1. Si(NH2)2(OH)-NHSiH3 + H3PO4 reaction in water (Si–N bond breaking, silicon nitride cluster model), associative pathway, 3 additional explicit waters, etchant concentration 1 mol/L: ωB97M-V/SMD//B3LYP-D4 (remark: this method missed its lab check; probably overstates the barrier, as another protonated group would leave first; ωB97M-V's Si-N barriers are far below those from measured etch rates) vibrational zero-point term in the activation Gibbs energy at T = 25 °C -10.0 kJ mol⁻¹, thermal enthalpy part of the Gibbs energy barrier at 25 °C -4.1 kJ mol⁻¹, −TΔS contribution to ΔG‡ at 25 °C 9.6 kJ mol⁻¹